Computed values

Task: estimate the r²SCAN+rVV10 shifted to the HSE06 gap result for triclinic C11H15NO3 (P-1, no. 2).
Answer: n (λ = 589 nm, E at 32° to b) 1.56, principal refractive index at 589 nm (38° from a) 1.75 and refractive index at 589 nm at 20° to the c axis 1.86

Q: What does r2SCAN give for HfCuSi2 (P4/nmm)?
A: The ε″ (interband, 0.5 eV) is 36, the ε″ (interband, 0.75 eV) is 22, the ε″ (interband, 1 eV) is 21, the ε″ (interband, 1.25 eV) is 22, the ε″ (interband, 1.5 eV) is 28 and the ε″ (interband, 2 eV) is 21.